First-principles data

Q: What does r²SCAN with half a core hole give for an O atom (neighbours Ga at 1.84 Å (which has 4 O), Ga at 1.90 Å (4 O), In at 2.14 Å (5 O); 2.1 Å from the defect) at an O vacancy (charge +2; the missing O was bonded to 1 In, 2 Ga and 1 Zn; nearest metals In at 1.9 Å, Ga at 2.2 Å, Zn at 2.2 Å, Ga at 2.3 Å and Zn at 2.9 Å) in amorphous In-Ga-Zn-O (In:Ga:Zn = 2:1:1) (broadened by 1 eV, energy scale aligned to the experimental peak of ZnO) (remark: not checked against measurements; a learned potential made the glass)?
A: The X-ray absorption cross-section σ at O K-edge peak 1 of 3 is 0.54 Mb, the O K-edge absorption cross section at the 2nd of 3 peaks is 0.81 Mb and the maximum cross-section of the 3rd of 3 peaks in the O K-edge absorption spectrum is 1.25 Mb.

Q: What does r²SCAN with a full core hole give for an O atom (neighbours Ga at 1.87 Å (which has 5 O), Ga at 1.90 Å (5 O), Zn at 1.93 Å (4 O)) in amorphous InGaZnO4 of low density (5.53 g/cm³) (defect-free, quenched sample 7, 1 eV broadening, energy scale calibrated to ZnO's measured peak) (remark: not checked against measurements; a learned potential made the glass)?
A: The X-ray absorption cross-section σ at O K-edge peak 1 of 2 is 1.26 Mb and the O K-edge absorption cross section at the 2nd of 2 peaks is 0.77 Mb.

Task: estimate the r²SCAN with half a core hole result for an O atom (of a hydroxyl; neighbours Ga at 1.88 Å (which has 4 O), Zn at 2.07 Å (5 O), Zn at 2.27 Å (5 O); H at 1.001 Å; 1.0 Å from the defect) at interstitial H (charge +1; as a hydroxyl; nearest metals Ga at 2.2 Å, Zn at 2.4 Å, Zn at 2.5 Å, Zn at 2.6 Å and Ga at 2.7 Å) in amorphous oxide of Ga and Zn in the atomic ratio 1:1 (broadened by 1 eV, energy scale aligned to the experimental peak of ZnO) (remark: not checked against measurements; a learned potential made the glass).
Answer: O K-edge XAS cross section at the maximum of the sole peak 1.47 Mb

Q: What does r²SCAN with a full core hole give for an O atom (neighbours Ga at 1.83 Å (which has 4 O), Ga at 1.86 Å (5 O), Zn at 2.24 Å (4 O)) in amorphous In-Ga-Zn-O (In:Ga:Zn = 2:3:1) (defect-free, melt-quenched sample 2, broadened by 1 eV, energy scale aligned to the experimental peak of ZnO) (remark: not checked against measurements; a learned potential made the glass)?
A: The X-ray absorption cross-section σ at O K-edge peak 1 of 2 is 1.11 Mb and the O K-edge absorption cross section at the 2nd of 2 peaks is 1.03 Mb.